Computed values

crystal, symmetry, case, functional, remark, result
TiGeSi, Fdd2, "(010) surface, 6.4 Å film", WC, -, density of states within about 0.2 eV of the Fermi level 0.975 states/eV per atom
LiCuBr2, Pmn21, -, DFT-PBEsol, -, lattice constant a 4.024 Å; lattice constant b 6.959 Å; lattice constant c 6.577 Å; density 4.152 g/cm³; mean distance to the nearest neighbour 2.441 Å; shortest distance between two atoms 2.423 Å
ordered GaP0.5Sb0.5(11-20), P3m1, thickness t = 4.1 Å, DFT-PBE, -, electron affinity 3.77 eV
scheelite-type SrWO4, -, "Mo(W), substitution level 1/4", DFT-PBEsol, doubtful: it relaxed to a cell whose proportions differ from the given one's by over 8%, calculated widest gap near the Fermi level 3.946 eV; calculated gap between filled and empty levels 3.946 eV
TaS2, R-3m, "2D form, 2-layer", WC, -, density of states within about 0.2 eV of the Fermi level 0.486 states/eV per atom
Cs2SnI6, Fm-3m, -, MACE-MPA-0 (machine-learned potential), -, shear modulus (Hill average) 3.32 GPa; Young's modulus (Hill average) 8.89 GPa; elastic constant C11 11.90 GPa; elastic constant C12 7.68 GPa; elastic constant C44 4.52 GPa; Poisson's ratio (Hill average) 0.337
KLaC2O6(100), Pmn21, thickness t = 7.7 Å, PBE+D3(BJ), -, ionization energy 5.65 eV
FePtNi4, P3m1, "Li(Ni) (next to 9 Ni and 3 Pt), x_Li = 25%", DFT-PBEsol, doubtful, lattice constant c 12.35 Å